Formula  Symmetry  System  expt.  Functional  Result
intermetallic NiCu4Al7  Pmmm  -  -  r2SCAN  density of states within about 0.4 eV of the Fermi level 0.291 states/eV per atom
SiZrTa2O8  P-4m2  -  -  PBE  density of states within about 0.4 eV of the Fermi level 0.387 states/eV per atom
RuCo2NiSi8  C2/m  at 6 GPa  -  LDA  density of states within about 0.4 eV of the Fermi level 0.351 states/eV per atom
zeta-Mn2N  Pbcn  +1.2% uniaxial strain along [001]  unstrained Mn2N (orthorhombic, Pbcn): ordered moment 1.6 μB (for Mn, 120 K)  PBE  density of states within about 0.4 eV of the Fermi level 0.761 states/eV per atom; spin polarisation near the Fermi level 3.77 %; largest spin moment on one atom 1.895 μB; energy relative to the unstrained cell 0.954 meV/atom; uniaxial stress, positive in tension 2.845 GPa
NbMo3S7Se  P3m1  -  -  LDA  density of states within about 0.4 eV of the Fermi level 0.198 states/eV per atom
Pd2Te2SeS  P3m1  P3m1 order with 25% unlike pairs  -  PBE+D3(BJ)  density of states within about 0.4 eV of the Fermi level 0.467 states/eV per atom; energy relative to the P3m1 order with 50% unlike pairs 32.00 meV/atom
tungsten molybdenum nitride (WMoN2)  P-3m1  -  -  PBE  density of states within about 0.4 eV of the Fermi level 0.464 states/eV per atom
niobium molybdenum nitride (Nb5MoN6)  P-6m2  -3% biaxial strain in the (0001) plane  -  LDA  density of states within about 0.4 eV of the Fermi level 0.263 states/eV per atom; energy relative to the unstrained cell 46.96 meV/atom; mean in-plane stress, positive in tension -25.17 GPa
BiAsPI  P3m1  -  -  LDA  density of states within about 0.4 eV of the Fermi level 0.379 states/eV per atom
hafnium vanadium oxide (HfVO4)  P2_1  +3% biaxial strain in the (010) plane, other dimensions held  -  PBEsol  density of states within about 0.4 eV of the Fermi level 0.392 states/eV per atom; spin polarisation near the Fermi level 97.17 %; largest spin moment on one atom 0.993 μB
hafnium tantalum silicide (HfTa3Si4)  Pm  -  -  PBEsol  density of states within about 0.4 eV of the Fermi level 0.474 states/eV per atom
intermetallic NbMn2Al  Fm-3m  no spin  -  WC  density of states within about 0.4 eV of the Fermi level 1.337 states/eV per atom
Hg2GeSe4  Aem2  -  -  PBE  density of states within about 0.4 eV of the Fermi level 0.101 states/eV per atom
iron cobalt nickel silicide (Fe3Co4Ni2Si3)  P-3m1  -  -  RPBE  density of states within about 0.4 eV of the Fermi level 0.823 states/eV per atom; spin polarisation near the Fermi level -48.75 %; largest spin moment on one atom 2.893 μB
Ir2Ni6GeSi3  Pm  -  -  r2SCAN  density of states within about 0.4 eV of the Fermi level 0.390 states/eV per atom
titanium cadmium silicide (Ti2CdSi)  P4/mmm  -  -  PBEsol  density of states within about 0.4 eV of the Fermi level 0.769 states/eV per atom; energy relative to the Pmmm order 26.50 meV/atom